Simulation summary

Compound; Space group; System; Method; Remark; Result; measured
ferrous sulfate; No. 31; -; PBEsol; not the ground state; magnetic moment per atom 0.67 μB per atom; -
MnMg₁₃; No. 12; -; PBEsol+DMFT; not the ground state; computed VBM–CBM gap 0.00 eV; -
bismuth phosphate; No. 63; (100) facet, 7.0 Å slab; TM; doubtful: it includes the strain energy of another functional's geometry; surface formation energy 0.54 J/m^2; -
YbLaSe₃; No. 63; -; r²SCAN; -; bulk elastic modulus 68 GPa; -
MoTa; No. 12; (100) facet, 4.0 Å slab; HISS; doubtful: it includes the strain energy of another functional's geometry; surface formation energy 3.37 J/m^2; -
Ga₂Pd₉Ta; No. 139; -; BEEF-vdW; -; electronic DOS in a window of about ±0.4 eV centered on the Fermi energy 0.447 states/eV per atom; -
Co₆WNb; No. 187; neutral vacancy on the Co sublattice (site 2 of 2), supercell of 24 atoms; BEEF-vdW; -; "electronic DOS in a window of about ±0.4 eV centered on the Fermi energy 0.951 states/eV per atom; degree of spin polarisation around E_F -12.84 %; highest spin moment of any atom 0.440 μ_B"; -
NbTaC₂; No. 129; (100) facet, 4.7 Å slab; r²SCAN; -; computed VBM–CBM gap 0.00 eV; -
Au₂CoFe₅N₂; No. 139; -; PBEsol; -; volume per atom 11.1 Å³ per atom; -
ZrV2O7; Pa-3; Ga substituting for Zr, 1 in 4; PBEsol; doubtful: the cell isn't fully relaxed; energy of substitution 7.41 eV; -
chalcopyrite magnesium silicon arsenide; -; Se substitutional on Si, 1/8 substitution; LDA; doubtful: it includes the strain energy of another functional's geometry; energy of substitution 1.93 eV; -
Sn₄Ir₃CoMg₄; No. 121; -; vdW-DF-cx+SOC; -; electronic DOS in a window of about ±0.4 eV centered on the Fermi energy 0.467 states/eV per atom; -
Zr4CoGa; P4/mcc; (101) surface, 4.1 Å film; vdW-DF3-opt1; doubtful: it includes the strain energy of another functional's geometry; surface formation energy 1.88 J/m^2; -
AlMoV₂; No. 40; -; r²SCAN; -; "lattice constant a 4.867 Å; unit-cell parameter b 6.729 Å; c-axis length 6.931 Å; ρ 6.579 g/cc; average distance from each atom to its closest neighbor 2.459 Å; avg. distance from V to its 14 NNs 2.814 Å"; -
Mn3Si4; I4/mmm; Ge substituting for Si (next to 8 Mn and 6 Si), 1 in 20; r²SCAN; doubtful: the cells may be in different spin or electronic states, so their differences needn't come from the stated change; energy of substitution 0.95 eV; -
CrTiC₂; No. 194; neutral vacancy on the Cr sublattice, supercell of 32 atoms; r²SCAN; -; "avg. 1NN radial relaxation around the defect (+ outward, − inward) -0.243 Å; maximum host-atom displacement 0.359 Å"; -
SnTiSSe₃; -; neutral Sn antisite on the Se site (site 4 of 6) in a sheet, supercell of 36 atoms; HSE06; -; electronic DOS in a window of about ±0.4 eV centered on the Fermi energy 0.195 states/eV per atom; -
Sc₃CF₃; No. 148; sheet, 2L; rVV10; -; electronic DOS in a window of about ±0.2 eV centered on the Fermi energy 0.462 states/eV per atom; -
AgVO3; P1; Hg substituting for Ag (site 2 of 4), 1 in 8; r²SCAN; -; "lattice constant a 3.556 Å; unit-cell parameter b 8.038 Å; c-axis length 9.211 Å; ⟨d_NN⟩ (dopant site, 5-fold coordination) 2.486 Å; change in average atomic volume 0.944 %"; -
Nb₄B₂SnS; No. 187; neutral vacancy on the S sublattice, 32 atoms per supercell, pure elements as reference; PBEsol; -; defect formation enthalpy ΔH_f 3.87 eV; -
W₂Ta₂Se₇Te; No. 6; neutral vacancy on the W sublattice (next to 4 Se and 2 Te), 24 atoms per supercell, pure elements as reference; HSE06; doubtful: it includes the strain energy of another functional's geometry; defect formation enthalpy ΔH_f 2.69 eV; -
VHfS₂Se₂; -; neutral vacancy on the Hf sublattice in a sheet, supercell of 36 atoms; optPBE-vdW; -; "electronic DOS in a window of about ±0.4 eV centered on the Fermi energy 0.419 states/eV per atom; degree of spin polarisation around E_F 34.81 %; net magnetic moment of the simulation cell (spin only) 3.175 μ_B; highest spin moment of any atom 0.744 μ_B"; -
Al₃Ni₂Ru₂Ti; No. 8; Sc substitutional on Ti, 1/4 substitution; r²SCAN+rVV10+SOC; -; energy of substitution 0.22 eV; -
Ga₂Pd₄HfSc; No. 187; -; TM; -; electronic DOS in a window of about ±0.4 eV centered on the Fermi energy 0.543 states/eV per atom; -
WTaN; No. 129; (100) facet, 9.2 Å slab; HSE06; doubtful: it includes the strain energy of another functional's geometry; surface formation energy 3.73 J/m^2; -
Cs2ThCl6; Fm-3m; (111) surface, 18.5 Å film; HSE06; -; "average distance from each atom to its closest neighbor 2.921 Å; film thickness measured between the outermost atomic centers 15.67 Å; minimum distance between any two atoms 2.667 Å"; -
Ag₈Mn; No. 139; -; PBEsol; -; computed VBM–CBM gap 0.00 eV; -
sodium bismuthide; No. 165; Ge substitutional on Bi, 1/6 substitution; r²SCAN; -; energy of substitution 2.06 eV; -
Ca2Pd3Ga; R-3m; neutral Ga vacancy, 24-atom cell; r²SCAN; -; "avg. 1NN radial relaxation around the defect (+ outward, − inward) 0.036 Å; maximum host-atom displacement 0.086 Å"; -
Zr4GaPN2; P-6m2; neutral Ga-on-N antisite, 32-atom cell, from the pure elements; LDA; doubtful: it includes the strain energy of another functional's geometry; defect formation enthalpy ΔH_f 5.59 eV; -
InSn; P-6m2; -; optPBE-vdW; -; computed VBM–CBM gap 0.00 eV; InSn (phase not stated): band gap 0 eV (a metal, no gap)
Al₂Zr₈C₃N₃; No. 164; P substitutional on C (site 1 of 2), 1/9 substitution; LDA; -; electronic DOS in a window of about ±0.4 eV centered on the Fermi energy 0.312 states/eV per atom; -